First-principles data

Li2ZnGeTe4 (space group I-4) by DFT (PBEsol) → calculated lowest direct bandgap 1.276 eV